DFT results

compound & space group & case & theory & theoretical E_gap [eV] & observed \\
\hline
ordered Si0.25Ge0.75 & R3m & -3% biaxial strain parallel to (0001) & HSE06 & 0.8 & - \\
ordered Ba0.8Ca0.2Te & I4/mmm & in the Sr4CaTe5 lattice & RS-DDH & 2.1 & - \\
Cs4Na2Li2TeSe3 & Fmm2 & 3 GPa & MS-PBEl & 2.9 & - \\
cooperite (platinous sulfide) & - & under uniaxial strain of +2% in the [100] direction, other dimensions fixed & evGW0@r2SCAN & 1.3 & unstrained PtS (P42/mmc): optical gap 0.8 eV (298 K) \\